Relaxed structures from a DFT study of these cases:
- MoCl5 adsorbed on a full inhibitor layer of butanethiol (bound by BuSH → C4H9S* + ½ H2; 5.0 per nm²) on Mo(110), with half a layer of O in threefold hollows (2×1)
- the reaction [C4H9S]* + MoCl5 → Cl* + [C4H9S]MoCl4 at a full inhibitor layer of butanethiol (bound by BuSH → C4H9S* + ½ H2; 5.0 per nm²) on Mo(110), with half a layer of O in threefold hollows (2×1)
- the reaction MoCl5 → MoCl4* + Cl* at a full inhibitor layer of butanethiol (bound by BuSH → C4H9S* + ½ H2; 5.0 per nm²) on Mo(110), with half a layer of O in threefold hollows (2×1)
- MoCl5 adsorbed on a full inhibitor layer of butanethiol (bound by BuSH → C4H9S* + ½ H2; 5.0 per nm²), less one molecule per cell, on Mo(110), with half a layer of O in threefold hollows (2×1)
- the reaction MoCl5 → MoCl4* + Cl* at a full inhibitor layer of butanethiol (bound by BuSH → C4H9S* + ½ H2; 5.0 per nm²), less one molecule per cell, on Mo(110), with half a layer of O in threefold hollows (2×1)
- the reaction [C4H9S]* + MoCl5 → Cl* + [C4H9S]MoCl4* at a full inhibitor layer of butanethiol (bound by BuSH → C4H9S* + ½ H2; 5.0 per nm²), less one molecule per cell, on Mo(110), with half a layer of O in threefold hollows (2×1)

They can include metastable forms and reference structures, such as a clean host or a free molecule. Learned potentials proposed many of the starting structures, and made any amorphous part.

A slab (C36H81Mo104O13S9), relaxed in r2SCAN+rVV10 with the first 52 atoms held:
243
Lattice="13.7045 0 0 -5.4097 13.2607 0 0 0 27.5" pbc="T T F"
Mo 2.164 0.51 6
Mo 9.016 0.51 6
Mo -0.361 1.53 6
Mo 6.492 1.53 6
Mo 3.967 2.55 6
Mo 10.819 2.55 6
Mo 1.443 3.57 6
Mo 8.295 3.57 6
Mo -1.082 4.59 6
Mo 5.77 4.59 6
Mo 3.246 5.61 6
Mo 10.098 5.61 6
Mo 0.721 6.63 6
Mo 7.573 6.63 6
Mo -1.803 7.65 6
Mo 5.049 7.65 6
Mo 2.525 8.671 6
Mo 9.377 8.671 6
Mo 0 9.691 6
Mo 6.852 9.691 6
Mo -2.525 10.711 6
Mo 4.328 10.711 6
Mo 1.803 11.731 6
Mo 8.655 11.731 6
Mo -0.721 12.751 6
Mo 6.131 12.751 6
Mo 0 0 8.223
Mo 6.852 0 8.223
Mo 4.328 1.02 8.223
Mo 11.18 1.02 8.223
Mo 1.803 2.04 8.223
Mo 8.655 2.04 8.223
Mo -0.721 3.06 8.223
Mo 6.131 3.06 8.223
Mo 3.606 4.08 8.223
Mo 10.459 4.08 8.223
Mo 1.082 5.1 8.223
Mo 7.934 5.1 8.223
Mo -1.443 6.12 8.223
Mo 5.41 6.12 8.223
Mo 2.885 7.14 8.223
Mo 9.737 7.14 8.223
Mo 0.361 8.161 8.223
Mo 7.213 8.161 8.223
Mo -2.164 9.181 8.223
Mo 4.688 9.181 8.223
Mo 2.164 10.201 8.223
Mo 9.016 10.201 8.223
Mo -0.361 11.221 8.223
Mo 6.492 11.221 8.223
Mo -2.885 12.241 8.223
Mo 3.967 12.241 8.223
Mo 2.188 0.499 10.414
Mo 9.03 0.5 10.448
Mo -0.345 1.53 10.414
Mo 10.838 2.554 10.418
Mo 1.477 3.552 10.44
Mo 8.297 3.557 10.428
Mo 5.778 4.586 10.447
Mo 3.282 5.613 10.431
Mo 0.729 6.628 10.433
Mo 7.565 6.64 10.434
Mo 5.083 7.641 10.421
Mo 9.377 8.671 10.445
Mo 6.88 9.695 10.433
Mo 4.338 10.703 10.42
Mo 8.685 11.728 10.434
Mo 6.502 1.544 10.49
Mo 3.988 2.554 10.454
Mo -1.047 4.594 10.48
Mo 10.13 5.614 10.478
Mo -1.797 7.639 10.455
Mo 2.563 8.671 10.485
Mo 0.028 9.694 10.49
Mo -2.528 10.717 10.451
Mo 1.797 11.725 10.462
Mo -0.713 12.752 10.46
Mo 6.168 12.754 10.473
Mo 0.168 0.051 12.65
Mo 1.789 2.068 12.6
Mo -0.711 3.157 12.648
Mo 10.499 4.119 12.616
Mo 9.75 7.118 12.635
Mo 2.899 7.212 12.637
Mo 0.419 8.258 12.625
Mo 4.867 9.218 12.647
Mo 6.501 11.261 12.637
Mo 3.992 12.341 12.59
Mo 6.872 0.018 12.736
Mo 4.266 0.989 12.748
Mo 11.306 1.102 12.685
Mo 8.865 2.085 12.682
Mo 6.178 3.014 12.693
Mo 3.69 4.101 12.695
Mo 7.906 5.052 12.696
Mo 1.247 5.176 12.681
Mo 5.39 6.088 12.733
Mo 7.267 8.159 12.731
Mo -2.174 9.156 12.711
Mo 8.974 10.174 12.747
Mo -0.313 11.201 12.668
Mo -2.848 12.228 12.718
Mo -1.217 6.211 12.881
Mo 2.384 10.303 12.866
O 8.546 0.436 13.829
O 3.308 2.459 13.825
O 0.959 3.481 13.778
O 9.536 5.475 13.776
O 4.503 7.58 13.817
O -0.574 9.573 13.838
O 8.08 11.682 13.833
O 5.57 12.681 13.754
O 5.873 1.424 13.869
O -1.701 4.436 13.869
O 7.013 6.504 13.861
O 1.966 8.523 13.863
O -3.11 10.6 13.862
S -2.45 7.517 14.434
S 7.829 3.397 14.451
S 1.171 11.627 14.473
S 12.881 1.322 14.557
S 4.818 4.74 14.748
S 4.129 10.386 14.674
S 0.445 6.217 14.763
S 8.393 8.867 14.768
S -1.79 12.966 14.791
H 2.069 1.454 15.38
H 3.182 6.373 15.412
H 6.777 10.521 15.546
H 6.262 12.865 15.746
C 2.317 0.487 15.821
H 0.407 4.05 15.83
H -3.97 13.099 15.769
H 2.715 4.727 15.877
H -1.146 4.848 15.943
C 3.538 5.447 15.863
H 9.08 5.495 15.949
H 4.354 8.423 16.022
H 2.675 8.955 15.983
C 7.374 9.74 16.017
C 12.231 0.483 16.066
C -0.073 5.004 16.059
C 3.705 9.298 16.103
C 7.793 3.818 16.247
H 10.495 1.72 16.274
C -2.591 7.52 16.254
H -0.284 11.339 16.329
C 0.784 11.547 16.265
H 6.043 0.413 16.392
H 6.845 4.348 16.365
H 6.7 8.986 16.437
H 10.043 7.55 16.454
H -2.298 9.631 16.47
H 13.12 0.17 16.623
H 9.905 4.078 16.56
H -2.186 6.562 16.587
H -0.816 8.694 16.57
H 8.892 11.121 16.618
C 8.987 4.667 16.654
H 1.347 10.698 16.658
H 7.742 2.863 16.777
H 2.227 13.059 16.79
C 11.384 1.456 16.863
C -1.87 8.703 16.87
C 1.154 12.867 16.92
H 11.944 2.387 17.019
C 8.308 10.311 17.072
C 2.799 0.669 17.249
H 3.784 1.151 17.241
H 5.012 6.278 17.181
C 4.085 5.698 17.257
C 0.283 5.52 17.444
H 9.033 9.545 17.371
C 3.938 10.074 17.388
H 4.966 10.449 17.405
H 3.301 10.965 17.412
H 0.007 6.577 17.539
H 8.326 7.263 17.534
H 1.759 2.509 17.592
H 5.019 3.78 17.559
H 1.366 5.478 17.597
H 6.933 6.219 17.725
H -2.48 12.951 17.728
H 3.373 6.344 17.787
H 0.828 1.097 18.032
H 6.832 11.555 18.024
H 10.322 0.011 18.057
C 1.838 1.525 18.068
H 3.361 3.877 18.101
C 4.304 4.433 18.073
C 8.832 5.223 18.075
C 7.92 6.444 18.131
C 10.967 0.884 18.215
C 7.575 10.804 18.312
H -0.188 3.651 18.408
H -1.498 4.812 18.42
C -1.996 8.662 18.391
C 0.782 12.881 18.399
H 5.841 1.754 18.536
H 9.377 2.316 18.544
C -0.412 4.716 18.54
H 9.823 5.493 18.457
H -0.271 12.604 18.504
H 4.384 8.386 18.641
H 2.682 8.803 18.592
C 3.69 9.234 18.637
H 11.856 0.521 18.746
H 8.454 4.444 18.747
H -3.057 8.631 18.667
H -1.786 10.787 18.729
H -1.56 7.728 18.764
H -0.264 9.9 18.804
H 7.015 9.969 18.751
H 1.354 12.11 18.929
H -4.618 12.23 18.925
C 6.425 0.98 19.044
H 7.476 1.269 18.986
C 10.251 1.922 19.068
C -1.325 9.852 19.06
H 7.787 6.803 19.155
H 10.908 2.77 19.282
C 8.526 11.391 19.345
C 2.287 1.67 19.516
C 4.772 4.721 19.493
H 5.729 5.249 19.496
H 3.312 2.047 19.564
H 9.254 10.645 19.677
C 0.002 5.158 19.936
C 3.851 10.04 19.919
H 2.27 0.704 20.029
H 9.915 1.507 20.021
H 4.048 5.351 20.019
H 4.851 10.477 19.981
H 3.131 10.862 19.959
H 6.136 0.983 20.097
H 1.651 2.362 20.074
H 4.899 3.805 20.073
H 1.076 5.02 20.085
H -0.216 6.218 20.095
H -1.406 9.805 20.148
H 7.993 11.754 20.227
H -0.521 4.592 20.71
H 3.7 9.421 20.805

A slab (C36Cl5H81Mo105O13S9, net moment 1.9 μB), relaxed in r2SCAN+rVV10 with the first 52 atoms held:
249
Lattice="13.7045 0 0 -5.4097 13.2607 0 0 0 32.5" pbc="T T F"
Mo 2.164 0.51 6
Mo 9.016 0.51 6
Mo -0.361 1.53 6
Mo 6.492 1.53 6
Mo 3.967 2.55 6
Mo 10.819 2.55 6
Mo 1.443 3.57 6
Mo 8.295 3.57 6
Mo -1.082 4.59 6
Mo 5.77 4.59 6
Mo 3.246 5.61 6
Mo 10.098 5.61 6
Mo 0.721 6.63 6
Mo 7.573 6.63 6
Mo -1.803 7.65 6
Mo 5.049 7.65 6
Mo 2.525 8.671 6
Mo 9.377 8.671 6
Mo 0 9.691 6
Mo 6.852 9.691 6
Mo -2.525 10.711 6
Mo 4.328 10.711 6
Mo 1.803 11.731 6
Mo 8.655 11.731 6
Mo -0.721 12.751 6
Mo 6.131 12.751 6
Mo 0 0 8.223
Mo 6.852 0 8.223
Mo 4.328 1.02 8.223
Mo 11.18 1.02 8.223
Mo 1.803 2.04 8.223
Mo 8.655 2.04 8.223
Mo -0.721 3.06 8.223
Mo 6.131 3.06 8.223
Mo 3.606 4.08 8.223
Mo 10.459 4.08 8.223
Mo 1.082 5.1 8.223
Mo 7.934 5.1 8.223
Mo -1.443 6.12 8.223
Mo 5.41 6.12 8.223
Mo 2.885 7.14 8.223
Mo 9.737 7.14 8.223
Mo 0.361 8.161 8.223
Mo 7.213 8.161 8.223
Mo -2.164 9.181 8.223
Mo 4.688 9.181 8.223
Mo 2.164 10.201 8.223
Mo 9.016 10.201 8.223
Mo -0.361 11.221 8.223
Mo 6.492 11.221 8.223
Mo -2.885 12.241 8.223
Mo 3.967 12.241 8.223
Mo 2.196 0.502 10.417
Mo -0.355 1.534 10.42
Mo 6.498 1.523 10.447
Mo 1.469 3.551 10.435
Mo 8.309 3.56 10.42
Mo 5.78 4.576 10.406
Mo 3.272 5.614 10.416
Mo 0.729 6.628 10.431
Mo 5.078 7.641 10.418
Mo 6.884 9.69 10.431
Mo 4.342 10.709 10.428
Mo 8.685 11.728 10.427
Mo 9.038 0.515 10.48
Mo 3.994 2.556 10.461
Mo 10.834 2.555 10.462
Mo -1.051 4.592 10.485
Mo 10.135 5.621 10.485
Mo 7.58 6.611 10.461
Mo -1.8 7.638 10.459
Mo 2.566 8.668 10.48
Mo 9.382 8.668 10.453
Mo 0.026 9.688 10.491
Mo -2.532 10.712 10.46
Mo 1.807 11.716 10.451
Mo -0.719 12.749 10.456
Mo 6.168 12.759 10.489
Mo 0.161 0.043 12.639
Mo 1.8 2.065 12.604
Mo 3.714 4.1 12.623
Mo 7.895 5.105 12.629
Mo 9.786 7.088 12.642
Mo 2.896 7.211 12.638
Mo 0.41 8.251 12.623
Mo 4.009 12.332 12.614
Mo 4.31 1.007 12.739
Mo 8.682 2.074 12.662
Mo 6.274 3.063 12.67
Mo -0.68 3.166 12.678
Mo 10.472 4.099 12.707
Mo 1.283 5.172 12.67
Mo 5.387 6.139 12.668
Mo 7.278 8.201 12.728
Mo -2.188 9.141 12.723
Mo 4.879 9.218 12.66
Mo 8.979 10.197 12.743
Mo -0.314 11.193 12.665
Mo 6.498 11.29 12.651
Mo -2.82 12.253 12.731
Mo 1.432 13.241 12.716
Mo 11.352 1.127 12.758
Mo 2.379 10.301 12.845
Mo -1.237 6.166 12.858
O 8.471 0.423 13.789
O 5.98 1.466 13.835
O 3.332 2.481 13.785
O 1 3.495 13.781
O 9.413 5.449 13.833
O 7.015 6.518 13.798
O 4.505 7.558 13.812
O 1.965 8.542 13.839
O -0.583 9.558 13.831
O 8.092 11.692 13.837
O 5.568 12.673 13.81
O -1.649 4.467 13.89
O -3.092 10.62 13.855
S 13.015 1.321 14.545
S 5.23 4.445 14.507
S -2.457 7.456 14.46
S 1.166 11.567 14.485
Cl 9.995 2.558 14.652
S 0.527 6.243 14.725
S 4.119 10.347 14.679
S 8.414 8.878 14.752
S -1.684 12.972 14.755
H 3.132 4.026 15.627
H 6.852 10.537 15.624
H 2.297 1.436 15.672
H 0.75 4.183 15.935
H 4.434 8.351 15.946
H 2.733 8.778 15.905
H -3.778 13.065 15.934
H 11.335 0.31 15.958
C 2.538 0.414 15.976
C 4.168 4.041 15.969
H -0.906 4.761 15.991
C 7.339 9.648 16.029
C 12.39 0.542 16.104
C 0.135 5.071 16.095
C 3.735 9.182 16.059
H -0.429 10.932 16.136
H 4.47 3.025 16.232
C -2.841 7.118 16.218
C 0.651 11.085 16.181
H 7.537 12.863 16.184
H 9.779 7.013 16.279
H 6.579 8.899 16.265
H -2.394 6.147 16.435
H 1.139 10.122 16.35
H 3.953 5.987 16.848
H -2.749 9.185 16.79
H -1.213 8.351 16.884
H 8.894 10.776 16.993
H 0.547 13.08 16.962
H 12.054 2.395 17.135
C 4.394 5.015 17.103
C -2.285 8.236 17.079
H 2.135 12.375 17.058
C 8.203 9.96 17.242
C 1.071 12.146 17.177
C 3.197 0.351 17.345
H 4.125 0.935 17.334
C 12.647 1.485 17.261
H -0.004 1.785 17.261
H 5.465 5.175 17.258
Cl 7.028 2.716 17.38
C 0.416 5.734 17.434
C 3.902 9.9 17.383
H 4.89 10.364 17.431
H 1.483 5.97 17.523
H -0.115 6.689 17.502
H 8.822 9.087 17.47
H 3.182 10.716 17.467
H -1.923 12.575 17.552
Cl 10.021 4.03 17.87
H 2.723 4.221 18.217
H 2.044 1.9 18.285
H 6.722 11.147 18.269
C 3.781 4.456 18.385
H -1.094 4.593 18.441
H 1.36 0.294 18.46
C 2.303 0.852 18.47
H 0.494 3.867 18.494
H 4.472 8.141 18.475
H 2.749 8.453 18.478
C 7.39 10.307 18.483
H 11.224 0.618 18.625
C 12.299 0.831 18.596
H 4.285 3.515 18.625
C -0.032 4.825 18.573
C -2.522 7.95 18.558
C 3.729 8.942 18.556
C 0.79 11.689 18.605
H 10.107 7.87 18.749
H 6.749 9.453 18.731
H -0.289 11.551 18.734
H 7.404 13.128 18.666
H -2.118 6.963 18.807
H 1.237 10.699 18.761
H -2.295 10.009 19.198
Mo 8.138 3.48 19.256
H -0.818 9.053 19.322
H 3.327 6.317 19.408
C -1.903 9.018 19.447
H 6.273 0.402 19.499
H 8.934 11.49 19.452
H 2.398 12.807 19.536
C 3.928 5.416 19.552
H 4.972 5.721 19.649
C 1.316 12.679 19.631
C 8.278 10.642 19.673
C 2.976 0.721 19.83
C 12.681 1.696 19.79
H 0.049 1.899 19.798
H 12.149 2.647 19.762
S 8.108 5.686 19.796
H 3.906 1.294 19.867
C 3.855 9.637 19.905
H 8.916 9.795 19.935
C 0.193 5.418 19.956
H 4.844 10.088 20.025
H 3.117 10.435 20.011
H -2.188 12.938 20.045
H 1.252 5.592 20.149
H -0.329 6.372 20.068
H 5.979 7.675 20.434
H 3.632 4.951 20.494
H -2.113 8.833 20.502
H 2.328 1.082 20.631
Cl 9.409 2.154 20.598
Cl 6.229 2.961 20.586
H 7.686 10.903 20.553
H 12.422 1.202 20.728
H -0.184 4.744 20.728
H 3.706 8.935 20.727
H 1.105 12.353 20.651
H 7.535 8.166 21.087
H 6.28 5.372 21.328
C 7.116 6.065 21.286
C 6.671 7.519 21.27
H 7.762 5.864 22.145
H 4.045 7.109 22.087
H 5.724 8.991 22.503
C 5.994 7.933 22.577
C 4.756 7.111 22.917
H 5.006 6.07 23.132
H 6.72 7.859 23.393
H 4.247 7.514 23.793

A slab (C32ClH72Mo104O13S8), relaxed in r2SCAN+rVV10 with the first 52 atoms held:
230
Lattice="13.7045 0 0 -5.4097 13.2607 0 0 0 32.5" pbc="T T F"
Mo 2.164 0.51 6
Mo 9.016 0.51 6
Mo -0.361 1.53 6
Mo 6.492 1.53 6
Mo 3.967 2.55 6
Mo 10.819 2.55 6
Mo 1.443 3.57 6
Mo 8.295 3.57 6
Mo -1.082 4.59 6
Mo 5.77 4.59 6
Mo 3.246 5.61 6
Mo 10.098 5.61 6
Mo 0.721 6.63 6
Mo 7.573 6.63 6
Mo -1.803 7.65 6
Mo 5.049 7.65 6
Mo 2.525 8.671 6
Mo 9.377 8.671 6
Mo 0 9.691 6
Mo 6.852 9.691 6
Mo -2.525 10.711 6
Mo 4.328 10.711 6
Mo 1.803 11.731 6
Mo 8.655 11.731 6
Mo -0.721 12.751 6
Mo 6.131 12.751 6
Mo 0 0 8.223
Mo 6.852 0 8.223
Mo 4.328 1.02 8.223
Mo 11.18 1.02 8.223
Mo 1.803 2.04 8.223
Mo 8.655 2.04 8.223
Mo -0.721 3.06 8.223
Mo 6.131 3.06 8.223
Mo 3.606 4.08 8.223
Mo 10.459 4.08 8.223
Mo 1.082 5.1 8.223
Mo 7.934 5.1 8.223
Mo -1.443 6.12 8.223
Mo 5.41 6.12 8.223
Mo 2.885 7.14 8.223
Mo 9.737 7.14 8.223
Mo 0.361 8.161 8.223
Mo 7.213 8.161 8.223
Mo -2.164 9.181 8.223
Mo 4.688 9.181 8.223
Mo 2.164 10.201 8.223
Mo 9.016 10.201 8.223
Mo -0.361 11.221 8.223
Mo 6.492 11.221 8.223
Mo -2.885 12.241 8.223
Mo 3.967 12.241 8.223
Mo 2.196 0.501 10.42
Mo -0.352 1.538 10.417
Mo 6.503 1.51 10.449
Mo 1.469 3.551 10.439
Mo 8.312 3.557 10.417
Mo 5.776 4.572 10.4
Mo 3.265 5.609 10.413
Mo 0.726 6.626 10.431
Mo -1.798 7.637 10.449
Mo 5.079 7.633 10.431
Mo 9.373 8.668 10.447
Mo 6.883 9.694 10.433
Mo 4.341 10.703 10.428
Mo 1.808 11.712 10.447
Mo 8.686 11.734 10.433
Mo 9.037 0.511 10.478
Mo 3.997 2.557 10.47
Mo 10.832 2.558 10.461
Mo -1.056 4.593 10.491
Mo 10.136 5.62 10.484
Mo 7.584 6.611 10.454
Mo 2.564 8.667 10.482
Mo 0.028 9.687 10.487
Mo -2.53 10.704 10.472
Mo -0.721 12.748 10.458
Mo 6.167 12.765 10.49
Mo 0.155 0.064 12.645
Mo 1.795 2.081 12.605
Mo 7.891 5.122 12.615
Mo 5.392 6.16 12.628
Mo 9.811 7.113 12.64
Mo 2.888 7.209 12.632
Mo 0.393 8.249 12.616
Mo 6.495 11.293 12.647
Mo 3.987 12.331 12.607
Mo 11.335 1.101 12.728
Mo 8.687 2.097 12.675
Mo 6.277 3.088 12.652
Mo -0.702 3.162 12.685
Mo 3.719 4.109 12.654
Mo 10.457 4.096 12.716
Mo 1.281 5.161 12.667
Mo 7.288 8.221 12.732
Mo -2.196 9.163 12.689
Mo 4.869 9.242 12.667
Mo 8.972 10.201 12.747
Mo -0.286 11.209 12.664
Mo -2.813 12.268 12.736
Mo 1.431 13.257 12.699
Mo 4.302 1.016 12.752
Mo -1.256 6.169 12.858
Mo 2.369 10.303 12.863
O 8.472 0.428 13.789
O 5.983 1.471 13.826
O 3.318 2.494 13.807
O 0.977 3.491 13.79
O 9.405 5.48 13.818
O 7.005 6.528 13.787
O 4.505 7.545 13.79
O 1.952 8.542 13.835
O -0.601 9.561 13.805
O -3.084 10.618 13.843
O 8.092 11.706 13.836
O 5.548 12.664 13.805
O -1.663 4.47 13.904
S 5.291 4.373 14.531
S -2.467 7.437 14.54
S 12.956 1.34 14.557
S 1.156 11.553 14.554
S 0.515 6.268 14.69
S 4.113 10.301 14.734
Cl 9.845 2.676 14.755
S 8.391 8.913 14.779
S -1.701 12.982 14.793
H 2.176 1.415 15.576
H 6.861 10.634 15.579
H 0.427 4.126 15.803
H 2.799 8.569 15.815
H -3.897 13.039 15.764
H 11.286 0.197 15.875
C 2.404 0.395 15.898
H 4.524 8.27 15.911
H -0.566 10.625 15.943
H 4.975 2.531 16.006
H 3.544 3.579 15.991
H 10.816 5.634 16.042
C 3.758 9.039 16.035
C 7.339 9.759 16.021
C 12.26 0.623 16.114
C 4.633 3.568 16.056
C 0.162 5.141 16.102
C 10.588 6.701 16.098
H 9.505 6.825 16.061
C 0.492 10.824 16.116
H 1.013 9.868 16.223
H -0.911 5.169 16.29
H 6.566 9.04 16.305
H 7.532 13.071 16.383
H 11.552 2.516 16.83
H 8.917 10.912 16.91
H 2.034 5.501 17.11
H 0.194 12.701 17.089
C 12.193 1.701 17.181
H 4.837 5.364 17.215
H -1.396 7.296 17.246
H -2.685 8.48 17.208
C 8.206 10.132 17.213
C 2.886 0.36 17.34
H -0.52 2.134 17.337
C 5.154 4.315 17.27
H 6.249 4.32 17.258
C 0.961 5.639 17.298
C -2.486 7.405 17.282
C 0.726 11.764 17.279
H 3.838 0.895 17.422
H 0.816 6.721 17.412
C 3.805 9.657 17.419
H 1.787 12.025 17.351
H 8.811 9.267 17.51
H 4.699 10.281 17.526
H 2.95 10.322 17.566
H -2.325 12.584 17.637
H 1.701 2.024 17.977
H 6.747 11.437 18.112
H 0.908 0.475 18.172
H 10.663 0.718 18.333
C 1.871 0.986 18.286
H 2.947 7.909 18.341
H 4.697 7.954 18.381
C 7.382 10.594 18.408
C 11.651 1.162 18.502
H 0.743 3.869 18.507
C 3.802 8.578 18.499
H -0.813 10.891 18.502
H 4.996 2.661 18.634
H 3.556 3.658 18.552
C 4.652 3.699 18.571
C 0.565 4.946 18.597
C 10.692 6.875 18.612
C 0.248 11.151 18.591
H -0.516 5.06 18.746
H 10.858 5.793 18.665
H 9.606 7.018 18.653
H 6.699 9.788 18.7
H 0.776 10.204 18.763
H 12.297 0.352 18.86
H 10.926 3.071 19.225
H -4.762 11.786 19.327
C 11.56 2.249 19.565
C 8.25 10.985 19.596
H -0.102 13.017 19.628
C 2.307 0.948 19.744
H 2.393 5.374 19.683
H 4.79 5.514 19.748
H 12.547 2.664 19.784
C 5.121 4.473 19.795
C 1.314 5.496 19.802
H -1.268 7.402 19.785
C -2.349 7.564 19.797
H -2.517 8.644 19.762
C 0.458 12.09 19.77
H 3.238 1.5 19.889
H 6.212 4.479 19.859
H 1.12 6.564 19.931
C 3.753 9.157 19.906
H 8.846 10.135 19.939
H 1.514 12.355 19.874
H 2.843 9.744 20.056
H 4.603 9.82 20.087
H -2.932 13.181 20.077
H 1.552 1.389 20.398
H 7.649 11.332 20.439
H 11.143 1.866 20.498
H 4.732 4.04 20.719
H 1.021 4.989 20.723
H -2.734 7.194 20.749
H 3.773 8.372 20.665
H 0.13 11.643 20.71
